Relaxed structures from a DFT study of an adlayer of C6H6 on Mo(321)

They can include metastable forms and reference structures, such as a clean host or a free molecule. Learned potentials proposed many of the starting structures, and made any amorphous part.

A slab (Mo99), relaxed in rev-vdW-DF2 with the first 45 atoms held:
99
Lattice="13.6343 0 0 -5.9991 12.2436 0 0 0 27.5" pbc="T T F"
Mo 0 0 6
Mo 2.363 1.36 6
Mo 4.727 2.721 6
Mo 7.09 4.081 6
Mo 9.453 5.442 6
Mo -1.818 6.802 6
Mo 0.545 8.162 6
Mo 2.909 9.523 6
Mo 5.272 10.883 6
Mo 9.271 0.291 6.841
Mo 11.635 1.652 6.841
Mo 0.364 3.012 6.841
Mo 2.727 4.373 6.841
Mo 5.09 5.733 6.841
Mo 7.453 7.093 6.841
Mo -3.818 8.454 6.841
Mo -1.454 9.814 6.841
Mo 0.909 11.175 6.841
Mo 4.908 0.583 7.683
Mo 7.272 1.943 7.683
Mo 9.635 3.304 7.683
Mo -1.636 4.664 7.683
Mo 0.727 6.025 7.683
Mo 3.09 7.385 7.683
Mo 5.454 8.745 7.683
Mo 7.817 10.106 7.683
Mo -3.454 11.466 7.683
Mo 0.545 0.875 8.525
Mo 2.909 2.235 8.525
Mo 5.272 3.595 8.525
Mo 7.635 4.956 8.525
Mo 9.998 6.316 8.525
Mo -1.272 7.677 8.525
Mo 1.091 9.037 8.525
Mo 3.454 10.397 8.525
Mo 5.817 11.758 8.525
Mo 9.817 1.166 9.366
Mo 12.18 2.526 9.366
Mo 0.909 3.887 9.366
Mo 3.272 5.247 9.366
Mo 5.636 6.608 9.366
Mo 7.999 7.968 9.366
Mo -3.272 9.328 9.366
Mo -0.909 10.689 9.366
Mo 1.454 12.049 9.366
Mo 3.104 0.114 10.217
Mo 5.467 1.475 10.217
Mo 7.83 2.835 10.217
Mo 10.193 4.195 10.217
Mo -1.077 5.556 10.217
Mo 1.286 6.916 10.217
Mo 3.649 8.277 10.217
Mo 6.013 9.637 10.217
Mo -5.259 10.998 10.217
Mo 12.394 0.418 11.073
Mo 1.123 1.779 11.074
Mo 3.487 3.139 11.074
Mo 5.85 4.5 11.074
Mo 8.213 5.861 11.075
Mo -3.058 7.221 11.074
Mo -0.695 8.581 11.074
Mo 1.668 9.941 11.073
Mo 4.032 11.302 11.073
Mo 8.024 0.709 11.911
Mo 10.387 2.069 11.911
Mo -0.884 3.429 11.911
Mo 1.48 4.791 11.911
Mo 3.842 6.15 11.911
Mo 6.206 7.513 11.912
Mo 8.569 8.872 11.911
Mo -2.702 10.232 11.911
Mo -0.339 11.592 11.911
Mo 3.647 0.986 12.774
Mo 6.01 2.345 12.774
Mo 8.372 3.706 12.775
Mo 10.736 5.066 12.775
Mo -0.536 6.427 12.774
Mo 1.829 7.788 12.775
Mo 4.191 9.148 12.774
Mo 6.554 10.507 12.775
Mo -4.716 11.869 12.773
Mo 12.883 1.24 13.485
Mo 1.611 2.6 13.485
Mo 3.975 3.961 13.485
Mo 6.338 5.32 13.486
Mo 8.7 6.681 13.486
Mo -2.57 8.043 13.486
Mo -0.207 9.403 13.485
Mo 2.156 10.763 13.484
Mo 4.519 12.123 13.485
Mo 6.181 0.165 14.227
Mo 8.545 1.526 14.227
Mo 10.909 2.886 14.227
Mo -0.362 4.246 14.225
Mo 2.004 5.609 14.227
Mo 4.363 6.966 14.226
Mo 6.729 8.33 14.227
Mo -4.541 9.691 14.227
Mo -2.181 11.05 14.227
